Compound; Space group; System; Method; Remark; Result; measured
D023 ZrAl3; I4/mmm; +2% biaxial strain in the (001) plane; EAM (force field); -; "E_strained − E_unstrained 0.561 meV per atom; average in-plane stress (tensile positive) 0.134 GPa"; -
NbAl2 intermetallic; Fm-3m, cubic; -; PBE; -; average DOS within approximately ±0.2 eV of the Fermi level 1.106 states/eV per atom; -
rock-salt MgO; -; -; GW (G0W0@LDA); -; calculated smallest valence-to-conduction band gap at the same k-point 7.190 eV; band gap 8.0 eV (rock-salt, approximate value)
Cd5PbS5Se; P3m1, trigonal; at p = 0.5 GPa; PBE; -; directionally averaged hole effective mass (harmonic mean) 0.412 m₀; -
niobium cobalt boride (NbCoB); P-62m, hexagonal; -; PBEsol; -; average DOS within approximately ±0.2 eV of the Fermi level 0.872 states/eV per atom; -
KSb2NbO6; P4mm; -; PBE; doubtful: it includes the strain energy of another functional's geometry; formation energy per atom -1.60 eV per atom; -
Fe3In2 intermetallic; R-3m, rhombohedral; ε_biax = +1% in the (0001) plane; PBEsol; -; magnetic moment 1.18 Bohr magnetons per atom; -
SrHfC4; C2/m; -; PBEsol; -; lowest optical phonon frequency at Γ (imaginary shown as negative) 93.74 1/cm; -
Y6PbSn intermetallic; P4/mmm, tetragonal; -; PBE; -; lowest optical phonon frequency at Γ (imaginary shown as negative) 63.81 1/cm; -
cadmium zinc sulfide (CdZnS2); P3m1, trigonal; (10-10) plane strained biaxially by +2.4%, remaining dimensions unchanged; revPBE; -; "directionally averaged hole effective mass (harmonic mean) 0.489 m₀; E_strained − E_unstrained 10.33 meV per atom; average in-plane stress (tensile positive) 2.718 GPa"; -
indium gallium aluminum antimonide (In2Ga2AlSb5); Imm2, orthorhombic; ε_biax = +3% in the (001) plane; r2SCAN; -; calculated band gap 0.00 eV; -
zirconium tin selenide (ZrSnSe4); -; two-dimensional (2D) nanosheet, biaxially strained in plane by -2.4%; PET-OMat-S (machine-learned potential); without LO-TO splitting; highest phonon wavenumber at q = 0 (without LO–TO splitting) 258 1/cm; -